{"formula": "In2GaAlSb4", "sg": "Pm", "xc": "HSE06@PBE", "calculated smallest valence-to-conduction band gap at the same k-point [eV]": 0.748}
{"formula": "Ge2SbAlTe5", "sg": "P3m1", "case": "+2% (0001) biaxial strain, out-of-plane dimension fixed", "xc": "r²SCAN0", "calculated smallest valence-to-conduction band gap at the same k-point [eV]": 1.325}
{"formula": "GeSi2N4", "sg": "P2_1/m", "case": "-3.6% (001) biaxial strain, out-of-plane dimension fixed", "xc": "PBE+D3", "calculated smallest valence-to-conduction band gap at the same k-point [eV]": 4.203}
{"formula": "B1 PbTe", "xc": "PBE0@PBE", "calculated smallest valence-to-conduction band gap at the same k-point [eV]": 1.509, "measured": "smallest direct gap = 0.32 eV (rocksalt, 300 K)"}